{"formula": "MoLa2O5", "sg": "P4/m", "xc": "r²SCAN+U", "modulus of rigidity (G) [GPa]": 50, "Young's modulus of elasticity [GPa]": 132}
{"formula": "AlSiCN", "sg": "P3m1", "xc": "r²SCAN+rVV10", "modulus of rigidity (G) [GPa]": 157, "Young's modulus of elasticity [GPa]": 380}
{"formula": "Al3Os2Ni", "sg": "Cmmm", "xc": "DFT-r2SCAN", "modulus of rigidity (G) [GPa]": 131, "Young's modulus of elasticity [GPa]": 329}
{"formula": "NaNd3MnTi3O12", "sg": "P1", "xc": "r²SCAN+U", "modulus of rigidity (G) [GPa]": 77, "Young's modulus of elasticity [GPa]": 198}
{"formula": "Au7Pd5", "sg": "C2/m", "xc": "r²SCAN+rVV10", "modulus of rigidity (G) [GPa]": 47, "Young's modulus of elasticity [GPa]": 129}
{"formula": "Ag5Mg", "sg": "P-62m", "xc": "DFT-r2SCAN", "modulus of rigidity (G) [GPa]": 29, "Young's modulus of elasticity [GPa]": 79}
{"formula": "Pd2Pt3", "sg": "I4/mmm", "xc": "DFT-r2SCAN", "modulus of rigidity (G) [GPa]": 62, "Young's modulus of elasticity [GPa]": 170}
{"formula": "GaNi5Fe2", "sg": "P4/mmm", "xc": "DFT-r2SCAN", "modulus of rigidity (G) [GPa]": 84, "Young's modulus of elasticity [GPa]": 222}